Simulation summary

Within HSE06 hybrid DFT, the ordered AlP0.6As0.4 (11-20) surface (R3m, #160) (7.9 Å film) is found to have a valence band maximum below the vacuum level of 6.06 eV.

A sheet of ordered In0.5Al0.5Se was studied in PBEsol+D3(BJ), where its valence band maximum below the vacuum level equals 5.30 eV.

Within DFT-LDA, the AlGaNP (11-20) surface (R3m, #160) (5.3 Å film) is found to have a valence band maximum below the vacuum level of 5.40 eV.

the Al2BN3 (100) surface (Cmc21, #36) (4.5 Å film) was studied in DFT-LDA, where its valence band maximum below the vacuum level equals 4.83 eV.